DFT results

Q: What does DFT (r2SCAN) give for BiAg5Ba2S6 (C2/m, monoclinic)?
A: The hole mass (harmonic mean over directions) is 1.183 m_e.

Task: estimate the DFT (LDA) result for Li2PbSe3 (Imm2).
Answer: hole mass (harmonic mean over directions) 0.316 m_e

Q: What does mBJ give for CsBe4As3 (P4/mmm)?
A: The hole mass (harmonic mean over directions) is 0.338 m_e.

Task: estimate the DFT-PBEsol result for PbBaC4N4S4 (C2, monoclinic) (remark: doubtful).
Answer: hole mass (harmonic mean over directions) 1.303 m_e

Task: estimate the mBJ result for SnSi5 (I-4m2, tetragonal).
Answer: hole mass (harmonic mean over directions) 0.231 m_e

Q: What does DFT-PBEsol give for Be3Zn2S5 (R3m)?
A: The hole mass (harmonic mean over directions) is 0.556 m_e.

Q: What does vdW-DF-cx give for In2AgLiSe3Te (P1, triclinic)?
A: The hole mass (harmonic mean over directions) is 0.268 m_e.

Task: estimate the GAM result for InAl4P4Sb (R3m).
Answer: hole mass (harmonic mean over directions) 0.273 m_e